Simulation summary

formula & symmetry & system & theory & result \\
\hline
tetragonal Br1 Cs3 I2 & P4/mmm & +1% biaxial strain in the (001) plane & DFT (LDA) & directionally averaged hole effective mass (harmonic mean) 1.065 m_0; E$_{strain}$ 0.969 meV/atom; average in-plane normal stress (+ tensile, − compressive) 0.374 GPa \\
rhombohedral Au1 Sb1 Te2 & R-3m & - & DFT-PBE & length of lattice vector a 4.303 Å; cell length c 20.80 Å; D$_{calc}$ 8.571 g/cc; mean nearest-neighbour (NN) spacing 2.991 Å \\
GeSn5N8 & Pm & - & PET-MAD-S 1.6 (machine-learned potential) & ΔH$_f$ 0.17 eV/atom \\
La2CuTiS6 & Fm-3m & - & DFT-r2SCAN & N(E) within ~0.2 eV of E$_F$ 0.281 states/eV per atom \\